Computed values

## hexagonal gallium nitride, P_N-Hᵢ, M_tot = 1 μ_B at q = 0, M_tot = 0 μ_B at q = -1, metastable state at q = -1
r²SCAN results
remark: one charge is never the lowest (negative U); such energies were too low in their lab check
vertical photoionization energy for electron emission from charge state -1: 1.43 eV
vertical transition energy for radiative hole capture, initial charge state -1: 0.93 eV

## monoclinic HfO2 (P21/c), Sc on Hf's site next to a vacancy of O, on the O site with 3 Hf neighbours at a mean 2.08 Å, net spin 1 μB at charge +2 and 0 μB at charge +1
DD-r²SCAN results
remark: the host also self-traps holes; such values missed their lab check
Franck-Condon photoionization energy for hole release from charge +2: 2.26 eV

## HZO (HfZrO₄) (Pc), Fe_Hf defect, M_tot = 4 μ_B at q = +2, M_tot = 5 μ_B at q = +1, metastable state at q = +1
r²SCAN results
remark: the same atoms are lower as another defect; a lower electronic state was found; the host also self-traps holes; such energies were too low in their lab check
Franck-Condon photoionization energy for hole release from charge +2: 1.67 eV

## cubic indium oxide, Ga_In-V_In, first In site 6-coordinate by O, mean 2.19 Å, second In site 6-coordinate by O, mean 2.19 Å, spin-only moments 2 μB (charge +1) and 1 μB (charge 0)
r²SCAN results
remark: the same atoms are lower as another defect; the host also self-traps holes; such energies were too low in their lab check
Franck-Condon photoionization energy for hole release from charge +1: 0.72 eV

## beta-gallium oxide, Ca_Ga-V_O, 3 Ga around the O site (mean 1.91 Å) and 6 O around the Ga site (mean 2.00 Å), M = 1 μ_B for charge +2, 0 μ_B for charge +1, charge +2 in its metastable form
DD-r²SCAN results
remark: the host also self-traps holes; such values missed their lab check
Franck-Condon photoionization energy for hole release from charge +2: 2.47 eV

## cubic scandium oxide, Zr_Sc defect, 6-fold O-coordinated Sc site, mean distance 2.12 Å, total magnetic moment 0 μB for q = +1 and 1 μB for q = 0
r²SCAN results
remark: one charge is never the lowest (negative U); such energies were too low in their lab check
vertical photoionization energy for electron emission from charge state 0: 1.27 eV
vertical transition energy for radiative hole capture, initial charge state 0: 3.17 eV

## anatase TiO2 (I41/amd), Sc on Ti's site, net spin 1 μB at charge 0 and 0 μB at charge -1
DD-r²SCAN results
remark: the same atoms are lower as another defect; the host also self-traps holes; such values missed their lab check
Franck-Condon photoionization energy for hole release from charge 0: 2.49 eV

## diamond (carbon), S_C-Hᵢ, spin magnetic moments of 1 and 0 μB in charge states 0 and -1, respectively
HSE results
remark: such energies were too low in their lab check
vertical photoionization energy for electron emission from charge state -1: 0.36 eV
vertical transition energy for radiative hole capture, initial charge state -1: 4.94 eV

## α-Al2O3 (R-3c), Pt on Al's site, net spin 1 μB at charge -4 and 0 μB at charge -5
DD-r²SCAN results
remark: it has rearranged away from the named sites; one charge is never the lowest (negative U); the same atoms are lower as another defect; an unsure charge correction; such values missed their lab check
vertical photoionization energy for electron emission from charge state -5: 4.37 eV
vertical transition energy for radiative hole capture, initial charge state -5: 5.78 eV

## cubic gallium arsenide, Cᵢ defect, spin magnetic moments of 2 and 1 μB in charge states 0 and -1, respectively
DD-r²SCAN results
remark: the spin is unsure; such values missed their lab check
vertical photoionization energy for electron emission from charge state -1: 0.66 eV
vertical transition energy for radiative hole capture, initial charge state -1: 0.68 eV

## diamond cubic silicon, N_Si-Cᵢ, spin magnetic moments of 1 and 0 μB in charge states 0 and -1, respectively
HISS results
remark: such values missed their lab check
vertical photoionization energy for electron emission from charge state -1: 0.32 eV
vertical transition energy for radiative hole capture, initial charge state -1: 1.10 eV

## wurtzite aluminum nitride, Hf_Al defect, spin magnetic moments of 1 and 2 μB in charge states 0 and -1, respectively
HISS results
remark: the spin is unsure; such values missed their lab check
vertical photoionization energy for electron emission from charge state -1: 1.59 eV
vertical transition energy for radiative hole capture, initial charge state -1: 5.03 eV

## hexagonal La2O3 (P-3m1), C on La's site, net spin 1 μB at charge -4 and 0 μB at charge -5
r²SCAN results
remark: the same atoms are lower as another defect; an unsure charge correction; such energies were too low in their lab check
vertical photoionization energy for electron emission from charge state -5: 1.53 eV

## C-type yttrium oxide, Al_Y defect, 6-fold O-coordinated Y site, mean distance 2.28 Å, total magnetic moment 2 μB for q = +2 and 1 μB for q = +1
r²SCAN results
remark: one charge would lose its carrier to a band; the host also self-traps holes; such energies were too low in their lab check
Franck-Condon photoionization energy for hole release from charge +2: 0.69 eV

## zinc-blende ZnSe, V_Se defect, spin magnetic moments of 0 and 1 μB in charge states +2 and +1, respectively
HISS results
remark: one charge is never the lowest (negative U); such values missed their lab check
vertical photoionization energy for electron emission from charge state +1: 1.71 eV
vertical transition energy for radiative hole capture, initial charge state +1: 1.15 eV

## beta-silicon nitride, C_Si-V_N, N site, CN = 3 (Si), d_avg = 1.74 Å, M = 1 μB (q = -2), 0 μB (q = -3), metastable at q = -3
HISS results
remark: the same atoms are lower as another defect; such values missed their lab check
vertical photoionization energy for electron emission from charge state -3: 1.04 eV
vertical transition energy for radiative hole capture, initial charge state -3: 5.58 eV

## InGaZnO4 (P2/m), Zn on Ga's site next to a vacancy of Ga, with its cations ordered, net spin 2 μB at charge 0 and 1 μB at charge -1
HSE results
remark: such energies were too low in their lab check
vertical photoionization energy for electron emission from charge state -1: 2.74 eV
vertical transition energy for radiative hole capture, initial charge state -1: 0.28 eV

## 4H-silicon carbide, O_C-Hᵢ, quasi-cubic (k) C site, total magnetic moment 1 μB for q = 0 and 0 μB for q = -1, metastable configuration for q = 0
DD-r²SCAN results
remark: such values missed their lab check
vertical photoionization energy for electron emission from charge state -1: 1.91 eV
vertical transition energy for radiative hole capture, initial charge state -1: 1.59 eV

## rutile tin dioxide, V_O defect, spin magnetic moments of 1 and 0 μB in charge states +1 and 0, respectively
r²SCAN results
remark: such energies were too low in their lab check
vertical photoionization energy for electron emission from charge state 0: 1.09 eV
vertical transition energy for radiative hole capture, initial charge state 0: 0.68 eV

## alpha-quartz SiO2 (P3221), S on O's site next to Zr on Si's site, net spin 0 μB at charge 0 and 1 μB at charge -1
r²SCAN results
remark: such energies were too low in their lab check
vertical photoionization energy for electron emission from charge state -1: 1.71 eV
vertical transition energy for radiative hole capture, initial charge state -1: 4.89 eV

## monoclinic zirconia (P2₁/c), Pd_Zr defect, spin magnetic moments of 0 and 1 μB in charge states -2 and -3, respectively
HISS results
remark: such values missed their lab check
vertical photoionization energy for electron emission from charge state -3: 2.86 eV